{"compound": "SrLaTa2O3N3", "space_group": "Pc", "method": "HSE06 hybrid DFT", "calculated band gap [eV]": 2.0}
{"compound": "intermetallic Rh5Pt2", "space_group": "C2/m", "method": "r2SCAN meta-GGA", "calculated band gap [eV]": 0.0}
{"compound": "AlSbO4", "space_group": "Cmmm", "method": "HSE06 hybrid DFT", "calculated band gap [eV]": 3.8}
{"compound": "intermetallic UCoGa", "space_group": "P-62m", "lab value": "band gap = 0 eV (ZrNiAl type, a metal, no gap)", "method": "r2SCAN meta-GGA", "calculated band gap [eV]": 0.0}